Simulation summary

PBEsol gives the neutral W_Ta defect in TaWC (space group P3m1, #156) (27 atoms per supercell) an average DOS within approximately ±0.4 eV of the Fermi level of 0.365 states/eV per atom. PBE predicts that the Mn_Cr defect in Mo3CrN4 (space group P-6m2, #187) (1 out of 4) has an average DOS within approximately ±0.4 eV of the Fermi level of 0.529 states/eV per atom, a spin polarization near the Fermi level of 14.26 % and a maximum atom-resolved spin moment of 2.470 μ_B. r2SCAN predicts that ordered Sn0.25Si0.75 (space group C2, #5) has an average DOS within approximately ±0.4 eV of the Fermi level of 0.144 states/eV per atom. r2SCAN predicts that Bi substituting for Mo in Ti3MoCN3 (space group Amm2) (1 in 4) has an average DOS within approximately ±0.4 eV of the Fermi level of 0.320 states/eV per atom.